With r2SCAN+rVV10, we obtain for ferroelectric orthorhombic (Pca2_1) HfO2(111) sandwiched between short-circuited Rh(111) electrodes (6 cation planes thick, fcc Rh strained to fit the film, abrupt single-domain model, polarization counted from cubic fluorite, planes counted from the interface that the polarization points away from) (remark: not checked against measurements) a mean cation Bader charge in cation plane 1 of 2.59 e, a mean cation Bader charge in cation plane 2 of 2.66 e, a mean cation Bader charge in cation plane 3 of 2.66 e, a mean cation Bader charge in cation plane 4 of 2.66 e, a mean cation Bader charge in cation plane 5 of 2.66 e and a mean cation Bader charge in cation plane 6 of 2.54 e.
Calculations on an In atom (bonded to 4 O and 1 H; to 6 O without the defect; 2.03 Å from the defect) at an O vacancy holding one H (charge -1; as H on metal; the missing O was bonded to 2 In and 1 Zn; nearest metals Zn at 1.4 Å, Ga at 1.5 Å, In at 2.4 Å, Zn at 2.9 Å and Zn at 3.5 Å) in a-InGaZnO4 cooled at a rate of 3 × 10¹² K/s with DFT-r2SCAN (remark: not checked against measurements; a learned potential made the glass; metals trap two of the electrons, and in HSE06 such forms are almost never as stable as charge +1; without the cell's charged background, about 0.2 eV higher per unit of positive charge; with the core hole its sign may differ) yield an initial-state In 1s binding-energy shift (relative to its element's mean in the defect-free film) of 0.28 eV and an initial-state In 1s binding-energy shift (relative to the same atom without the defect) of 0.47 eV.
Calculations on an O atom (bonded to 1 In, 1 Ga and 1 Zn; 2.63 Å from the defect) at interstitial H (charge -1; as a hydroxyl; nearest metals Ga at 2.4 Å, In at 2.6 Å, Zn at 2.9 Å, Ga at 3.1 Å and Ga at 3.3 Å) in amorphous indium gallium zinc oxide with an atomic ratio of In:Ga:Zn = 1:1:2 with HSE06 on r2SCAN geometries (remark: such values missed their lab check; a learned potential made the glass; metals trap two of the electrons, and in HSE06 such forms are almost never as stable as charge +1; includes a lasting rearrangement of the glass) yield a quadrupole coupling C_Q of ¹⁷O of 6.16 MHz.
Calculations on Mo(C6H6)2 adsorbed on a full inhibitor layer of acetic acid (bound by AcOH + NH2* → C2H3O2* + NH3; 4.3 per nm²), less one molecule per cell, on amorphous Si3N4 film surface with NH2 and NH site densities of 4.3 and 4.3 nm⁻², respectively (simulation cell cross-section 1.16 nm²) with transition-state theory on HSE06-D3(BJ)//r2SCAN+rVV10 (remark: not checked against measurements; a structure isn't fully relaxed; one patch of a glass that a learned potential made; the slab has a lower form; with estimated vibrations) yield a Arrhenius activation energy of molecular desorption (250 °C) of 0.74 eV, a log10 of the rate constant of molecular desorption in s⁻¹ (150 °C) of 7.6, a log10 of the rate constant of molecular desorption in s⁻¹ (250 °C) of 9.3 and a log10 of the rate constant of molecular desorption in s⁻¹ (350 °C) of 10.4.
With CCSD(T)//ωB97X-D3(BJ), we obtain for the removal of one bromine atom from an isolated WCl2Br2 molecule to leave WCl2Br (remark: not checked against measurements) a bond dissociation energy at 0 K of 3.15 eV.
Calculations on the exchange reaction HfCl4(g) + SiH2Cl2(g) → HfHCl3(g) + SiHCl3(g) with CCSD(T)//ωB97X-D3(BJ) (remark: not checked against measurements; a lower saddle may exist; its basis overbinds saddles with such heavy atoms, so the barrier is probably too low) yield a transition-state enthalpy at 298 K (relative to the separated reactants, singlet path, step 1 of 2) of 100.3 kJ/mol.
Calculations on the point defect Nb_Zr in rhombohedral ordered PbZr0.5Ti0.5O3 (R3m, #160) with DD-RSH-CAM yield a distance from the Nb atom to its nearest neighbour, O (charge +1) of 1.85 Å, a displacement of the Nb atom from the lattice site (charge +1) of 0.02 Å, a distance from the Nb atom to its nearest neighbour, O (charge 0) of 1.84 Å, a displacement of the Nb atom from the lattice site (charge 0) of 0.04 Å, a distance from the Nb atom to its nearest neighbour, O (charge -1) of 1.87 Å and a displacement of the Nb atom from the lattice site (charge -1) of 0.05 Å.
Calculations on the reaction Mn* + 2 Cl* + NH3(g) → Mn vacancy + MnCl2(NH3)(g) at a top Mn atom (originally bonded to 5 Cl) on (10-14)-oriented MnCl2 surface (1.58 nm^2 surface supercell) with r2SCAN+rVV10 (remark: not checked against measurements) yield an overall reaction energy per atom removed of 1.73 eV.
Calculations on an In atom (neighbours O at 2.04, 2.10, 2.10 and 2.32 Å; nearest metal In at 3.16 Å; 1.62 Å from the defect) at an O vacancy holding one H (charge 0; as H on metal; the missing O was bonded to 3 In; nearest metals In at 1.6 Å, In at 2.1 Å, In at 2.4 Å, In at 3.1 Å and In at 3.8 Å) in amorphous form of In2O3 with HSE06 on r2SCAN geometries (remark: not checked against measurements; a learned potential made the glass; this method's Ga and In couplings were 30 to 70% too small in two measured radicals; the isotropic part lacks core polarization; this form is never the stable one in HSE06) yield an isotropic ¹¹⁵In hyperfine coupling of 1355 MHz, a principal ¹¹⁵In hyperfine value (smallest in size) of 1301 MHz, a principal ¹¹⁵In hyperfine value (middle in size) of 1306 MHz and a principal ¹¹⁵In hyperfine value (largest in size) of 1458 MHz.
Calculations on the reaction LiBr* → Li vacancy + LiBr(g) at a top Li atom (originally bonded to 5 F) on (100)-oriented LiF surface (1.18 nm^2 surface supercell) with HSE06-D3(BJ)//r2SCAN+rVV10 (remark: not checked against measurements) yield a desorption energy of the etch product of 3.60 eV.
Calculations on the point defect O_C in 4H-SiC (4H polytype, +2 charge state, C site with 4 Si neighbors at 1.88–1.90 Å) with DFT-r2SCAN yield a Bader charge of Si (mean over 4 atoms 2.0 Å from the defect's centre) of 2.75 e and a Bader charge of C (mean over 12 atoms 3.1 Å from the defect's centre) of -2.73 e.
Calculations on tetragonal (P42/nmc) Hf0.5Zr0.5O2 with Al on 6.25% of the cation sites, Ga on 6.25% of the cation sites and compensating vacancies on 3.12% of the O sites (stress-free, one quasi-random Hf14Zr14Al2Ga2O62 cell) with DFT (LDA) (remark: not checked against measurements; the tetragonal cell is distorted, and is tetragonal only on average) yield a computed band gap (counting any defect levels) of 3.84 eV.
Calculations on the gas-phase dissociative ionization e⁻ + MoO2Cl(OMe) → MoO2Cl⁺ + OCH3 + 2 e⁻ with ωB97M-V//ωB97X-D3(BJ) (remark: not checked against measurements) yield a thermochemical threshold energy at 0 K of 13.48 eV.
Calculations on the aqueous oxidation of the Si-Si bond of SiH2(OH)-Si(OH)3 (a cluster model of silicon) by H2O2 (3 further explicit waters, etchant at 1 mol/L, an alternative to the lowest path found, multistep oxidation) with ωB97M-V/C-PCM//B3LYP-D4 (remark: this method missed its lab check) yield a Gibbs energy barrier at 25 °C (largest rise from the reactants or any minimum reached first) of 92.2 kJ/mol.
With DFT (LDA), we obtain for Al-doped rutile TiO2 with 2 Al replacing Ti and 1 O vacancy per 8 formula units (lowest-energy arrangement considered, +1% biaxial epitaxial strain, (110) film, space group Cm, No. 8, ideal rutile axes ordered a ≤ b) (remark: the same calculation in r2SCAN+rVV10 missed its lab check; the cell is polar, so this may be a frozen ferroelectric's response; r2SCAN+rVV10 missed a lab check of how strain shifts anatase's soft mode; undoped rutile TiO2 comes out much too soft) a soft-mode frequency along a of 127 cm-1, a soft-mode frequency along b of 127 cm-1, a soft-mode frequency along c of 111 cm-1, a soft-mode share of the ionic permittivity along a of 0.17, a soft-mode share of the ionic permittivity along b of 0.17 and a soft-mode share of the ionic permittivity along c of 0.70.
With DFT-HSE06, we obtain for the point defect F_O in A-La2O3 (charge 0, spin 1/2, on the O site with 6 La at a mean 2.73 Å, about C3v symmetry, nucleus: F with 6 La at 2.79 to 2.84 Å and 6 O at 3.08 to 3.11 Å, part of the defect, 5.04 Å from the atom with the most spin) (remark: this charge is never the stable one; the defect's images may have set the spin's place; in a test radical the isotropic part was over 25% off the all-electron value) an isotropic ¹⁹F hyperfine coupling a of 0.52 MHz and an axial ¹⁹F hyperfine coupling b (A∥ = a + 2b) of 3.73 MHz.